Simulation summary

r2SCAN meta-GGA gives YCuAl in Cmcm a bulk elastic modulus of 88 GPa.

r2SCAN meta-GGA predicts that C2 Si1 Zr1 in P3m1 has a bulk elastic modulus of 201 GPa.

r2SCAN meta-GGA gives Au1 Pd2 Pt1 in R-3m a bulk elastic modulus of 193 GPa.

r2SCAN+U gives Co1 O6 Pt1 Rh2 in R3 a bulk elastic modulus of 228 GPa.

DFT (PBE) predicts that Zr3Ni8Ga5 in Pm-3m has a bulk elastic modulus of 151 GPa.

r2SCAN meta-GGA gives N5 Ti4 Zr1 in R-3m a bulk elastic modulus of 285 GPa.

r2SCAN+rVV10 gives MoP3S2 in P-3m1 a bulk elastic modulus of 44 GPa.

r2SCAN meta-GGA gives Hg1 In1 Na2 in F-43m a bulk elastic modulus of 28 GPa.

r2SCAN meta-GGA gives Li3BaF5 in R3m a bulk elastic modulus of 62 GPa.

r2SCAN meta-GGA gives Cu4 In1 Mn2 Sn1 in P4/mmm a bulk elastic modulus of 113 GPa.

DFT (PBE) predicts that H2 Na2 O1 in Pnma has a bulk elastic modulus of 14 GPa.

DFT (PBE) gives Bi1 Sb1 Ti6 in Pmna a bulk elastic modulus of 111 GPa.

r2SCAN meta-GGA gives Br6 Cd2 Cs1 Tl1 in P1 (nonmagnetic calculation) a bulk elastic modulus of 12 GPa.

DFT (PBE) predicts that KNaMo2O6 in Fm-3m has a bulk elastic modulus of 191 GPa.

r2SCAN+rVV10 gives tetragonal Nd₂MoO₆ in I4₁/acd a bulk elastic modulus of 119 GPa.

r2SCAN+rVV10 gives brannerite-type MgV₂O₆ in C2/m a bulk elastic modulus of 93 GPa.

r2SCAN+rVV10 gives Al1 C1 Li1 in F-43m a bulk elastic modulus of 138 GPa.

r2SCAN+rVV10 predicts that Cl1 Nb1 O5 W1 in P2₁ has a bulk elastic modulus of 54 GPa.

r2SCAN meta-GGA predicts that C1 N1 Th2 in R-3m has a bulk elastic modulus of 170 GPa.

DFT (PBE) predicts that Mo1 Ti1 V2 in Fm-3m has a bulk elastic modulus of 178 GPa.

DFT (PBE) predicts that H1 Mn2 in P-3m1 has a bulk elastic modulus of 275 GPa.

r2SCAN+U predicts that BaLaTi2O6 in Fm-3m has a bulk elastic modulus of 188 GPa.

r2SCAN meta-GGA gives B6 Lu1 Ti1 V1 in P-6m2 a bulk elastic modulus of 236 GPa.

r2SCAN meta-GGA gives S6 Th2 Zr1 in P-62m a bulk elastic modulus of 117 GPa.

r2SCAN meta-GGA predicts that O4 Si1 V1 in I4₁/amd has a bulk elastic modulus of 225 GPa.

r2SCAN meta-GGA gives Nd2 O2 S1 in P-3m1 a bulk elastic modulus of 115 GPa.

r2SCAN meta-GGA predicts that Al1 Ni1 Sc1 in P-62m (nonmagnetic calculation) has a bulk elastic modulus of 117 GPa.

DFT (PBE) predicts that B2 Ir1 Mo2 in Pnnm has a bulk elastic modulus of 308 GPa.

r2SCAN meta-GGA gives Eu1 N2 Ta1 in Fd-3m a bulk elastic modulus of 220 GPa.

r2SCAN meta-GGA predicts that Ge1 Ni2 Y1 in P6₃/mmc has a bulk elastic modulus of 108 GPa.

r2SCAN meta-GGA predicts that AcCuSn in P63/mmc has a bulk elastic modulus of 66 GPa.

DFT (PBE) gives Cu1 Ge2 Ir1 La1 in P4/nmm a bulk elastic modulus of 114 GPa.